HfIn31Sb32 in No. 215; r2SCAN+rVV10; volume: 34.7 Å³ per atom
PdIn2 in Fm-3m; r2SCAN; volume: 21.8 Å³ per atom
Cu2AgSn in No. 225; r2SCAN; volume: 15.6 Å³ per atom
Hf2Te in No. 194; r2SCAN; volume: 23.5 Å³ per atom